Computed values

## B4AlNSb4 (Cm, monoclinic), Li_i (q = 0) center, 30-atom supercell, referenced to the pure elements
PBEsol results
formation energy: 0.12 eV

## Sc2InN3 (P-3m1, trigonal), Li_i (q = 0) center, 48-atom supercell, referenced to the pure elements
PET-OMat-S (machine-learned potential) results
formation energy: 2.27 eV

## zinc blende Si0.5Ge0.5, V_Si (q = 0) center, 54-atom supercell, Ge-rich conditions
PBE results
remark: doubtful
formation energy: 2.10 eV

## Bi2SbTe3 (P3m1, trigonal), Sb_Bi (q = 0) center (site 2 of 4), 36-atom supercell, referenced to the pure elements
PBE+D3(BJ) results
formation energy: 0.26 eV

## platinum digermanide (Pnnm, orthorhombic), Pt_Ge (q = 0) center, 24-atom supercell, Pt-rich conditions
r2SCAN results
formation energy: 0.33 eV

## ordered PtGe0.25Si0.75 (Pmc2_1, orthorhombic), N_i (q = 0) center, 32-atom supercell, referenced to the pure elements
PBE results
remark: doubtful: it includes the strain energy of another functional's geometry
formation energy: 2.28 eV

## ordered Ge1.5Si1.5N4 (P-6, hexagonal), V_Ge (q = 0) center, 28-atom supercell, referenced to the pure elements
RPBE results
remark: doubtful: it includes the strain energy of another functional's geometry
formation energy: 7.83 eV

## ordered Hf0.25Zr0.25Ti0.5O2 (I-4, tetragonal), V_O (q = 0) center (site 1 of 2), 24-atom supercell, referenced to the pure elements
WC results
remark: doubtful: it includes the strain energy of another functional's geometry
formation energy: 5.89 eV